{"formula": "adsorbed Fe 6-mer on clean rutile-type TiO₂(110)", "case": "unreacted with the surface", "xc": "r²SCAN+rVV10", "remark": "this method missed its lab check; depends on the slab's thickness; the flat form isn't level", "energy of the heaped or upright form less the flat-lying form [eV]": -0.30}
{"formula": "Rh_6 on Si(111):CH₃, one CH₃ per outermost Si atom", "case": "unreacted with the surface", "xc": "HSE06+D3(BJ)//r²SCAN+rVV10", "remark": "the same calculation in r2SCAN+rVV10 missed its lab check; an atom lies within the surface; may include a change of the surface itself; the lowest form lies wholly beneath the top layer; the flat form isn't level", "energy of the heaped or upright form less the flat-lying form [eV]": 0.09}
{"formula": "clean GaN(10-10) surface with an adsorbed Bi_2 cluster", "case": "unreacted with the surface", "xc": "HSE06+D3(BJ)//r²SCAN+rVV10", "remark": "the same calculation in r2SCAN+rVV10 missed its lab check", "energy of the heaped or upright form less the flat-lying form [eV]": 2.93}
{"formula": "Rh_2/β-Si₃N₄(10-10), NH₂ density 4.5 nm⁻², NH density 4.5 nm⁻²", "case": "unreacted with the surface", "xc": "rev-vdW-DF2", "remark": "the same calculation in r2SCAN+rVV10 missed its lab check; may include a change of the surface itself; an atom lies within the surface", "energy of the heaped or upright form less the flat-lying form [eV]": -0.25}
{"formula": "a 3-atom Pt cluster on bare RuAl(110)", "case": "unreacted with the surface", "xc": "DFT-PBEsol", "remark": "the same calculation in r2SCAN+rVV10 missed its lab check", "energy of the heaped or upright form less the flat-lying form [eV]": 1.89}
{"formula": "4-atom antimony cluster supported on the bare (10-10) surface of wurtzite ZnO", "case": "unreacted with the surface", "xc": "DFT-PBEsol", "remark": "the same calculation in r2SCAN+rVV10 missed its lab check; the flat form isn't level", "energy of the heaped or upright form less the flat-lying form [eV]": 0.20}
{"formula": "Re_4 cluster adsorbed on Ti(0001)", "case": "unreacted with the surface", "xc": "RPBE", "remark": "the same calculation in r2SCAN+rVV10 missed its lab check; the slab's magnetism may be an artefact", "energy of the heaped or upright form less the flat-lying form [eV]": 2.01}
{"formula": "a 6-atom Mg cluster on monolayer h-BN", "case": "unreacted with the surface", "xc": "r²SCAN+rVV10", "remark": "this method missed its lab check; a larger cell may hold a lower, longer shape", "energy of the heaped or upright form less the flat-lying form [eV]": -0.44}
{"formula": "a 3-atom Mg cluster on hydroxylated α-Al2O3(0001), with 15.3 bridging OH per nm²", "case": "unreacted with the surface", "xc": "rev-vdW-DF2", "remark": "the same calculation in r2SCAN+rVV10 missed its lab check; may include a change of the surface itself; the flat form isn't level", "energy of the heaped or upright form less the flat-lying form [eV]": -0.48}
{"formula": "m-HfO₂(-111)-supported Re_5 cluster (bare support)", "case": "unreacted with the surface", "xc": "r²SCAN+rVV10", "remark": "this method missed its lab check; the flat form isn't level", "energy of the heaped or upright form less the flat-lying form [eV]": -1.73}